Calculations on C14 Laves phase Tc2Y with DFT (r2SCAN) yield a states at the Fermi level per eV per atom of its element (Y 4d) of 0.49 and a states at the Fermi level per eV per atom of its element (Tc 4d) of 1.31.
Calculations on Li2SrMnBr6 (lithium strontium manganese bromide) (space group R3) with hybrid DFT (HSE06) yield a sizes of the largest moments within atomic spheres (Mn) of 4.57 μB.
Calculations on VSe4 (vanadium selenide) (space group C2/c) with r2SCAN+rVV10 yield an elastic constant (C11) of 69.6 GPa, an elastic constant (C12) of 7.9 GPa, an elastic constant (C13) of 23.6 GPa, an elastic constant (C22) of 33.8 GPa, an elastic constant (C23) of 9.1 GPa and an elastic constant (C33) of 35.3 GPa.
Calculations on MoTeS (space group P63mc) with r2SCAN+rVV10 yield an electrons per atom (filled shells, S 3p) of 4.4 and a band centre from the valence band top (filled shells, S 3p) of -3.94 eV.